Simulation summary

Task: estimate the r²SCAN ΔSCF on r²SCAN+rVV10 geometries result for a C atom (in CH2; bonded to 2 H, and to C and Si of the surface) of reacted CH2 (turned into C2H5 (with CH3 from the slab, on Si)) on α-cristobalite SiO2(101) with 2.4 OSiMe3 and 2.4 OH per nm² (coverage 0.61 per nm²) (remark: not checked against measurements; one of several forms of this termination; other products may be lower).
Answer: core-level C 1s binding-energy shift (relative to C bonded to 4 H in gaseous CH4) -2.03 eV, initial-state part of the C 1s shift (relative to C bonded to 4 H in gaseous CH4) -0.17 eV and final-state (screening) part of the C 1s shift (relative to C bonded to 4 H in gaseous CH4) -1.86 eV